r2SCAN run on (111)-oriented Ni2 Rh3 Ta10 surface in #58, spin-unpolarized finished: surface energy = 2.76 J/m2
r2SCAN run on (111)-oriented Al1 Ga4 Ir6 Zn1 surface in #99 finished: surface energy = 1.81 J/m2
r2SCAN+rVV10 run on (103)-oriented Ag4 Mg2 Pb1 S8 Sn1 surface in #81 (remark: may be polar) finished: surface energy = 0.60 J/m2
r2SCAN run on (110)-oriented N4 Sc1 Zr2 surface in #122 finished: surface energy = 0.99 J/m2
r2SCAN run on (101)-oriented Cu1 Hf1 K1 Se3 surface in #62 finished: surface energy = 0.39 J/m2
r2SCAN run on (021)-oriented Al2 Be1 N4 Sn1 surface in #8 (remark: may be polar) finished: surface energy = 2.28 J/m2
r2SCAN+rVV10 run on (001)-oriented Cu1 S2 Y1 surface in #62 finished: surface energy = 0.73 J/m2
r2SCAN run on (31-1)-oriented Ge1 H16 S16 Zn7 surface in #5 finished: surface energy = 0.24 J/m2
r2SCAN+rVV10 run on Mg4As2O in Pnma, (101) surface finished: surface energy = 0.97 J/m2
r2SCAN+rVV10 run on (010)-oriented Nb1 O5 Ta1 surface in #8 finished: surface energy = 1.05 J/m2
r2SCAN+rVV10 run on (100)-oriented As8 Bi23 Mo1 Te24 surface in #1 (remark: may be polar) finished: surface energy = 0.41 J/m2
r2SCAN+rVV10 run on (001)-oriented As6 Ca8 Cd7 Se6 surface in #6 finished: surface energy = 0.58 J/m2
r2SCAN+rVV10 run on HgCdTe2 in R3m, (01-18) surface finished: surface energy = 0.31 J/m2
r2SCAN run on (13-1)-oriented O7 Sc2 Ti2 surface in #12 finished: surface energy = 1.16 J/m2
r2SCAN run on VMnFeSi in F-43m, (331) surface, no spin finished: surface energy = 3.51 J/m2
PBEsol run on (0001)-oriented C1 Ga3 Ta2 Zr3 surface in #193 finished: surface energy = 2.44 J/m2